DFT results

formula; symmetry; system; functional; minimum optical phonon frequency ω_min at the Γ point (imaginary modes negative) [cm^-1]
ordered In0.2Ga0.2Al0.6Sb; Imm2; -; PET-MAD-S 1.6 (machine-learned potential); 40.42
Hf2SnSiO8; Cmm2; -; MACE-MPA-0 (machine-learned potential); 99.75
ordered Sn0.5Ge0.5N; R-3m; -; PET-OMat-S (machine-learned potential); -133.8
w-boron nitride; P63mc; (0001) plane strained biaxially by -0.75%; PET-OMat-S (machine-learned potential); 461.6
rhombohedral graphite (carbon); R-3m; (0001) plane strained biaxially by +1.5%; rev-vdW-DF2; 854.7
trigonal tellurium; -; (0001) plane strained biaxially by +1%; PBE+D4; 81.79
SbBr3 (antimony tribromide); C2/m; under uniaxial strain of -0.8% in the [100] direction; PBE+D3(BJ); 13.72
LiCoAl2; Fm-3m; -; DFT-r2SCAN; 231.6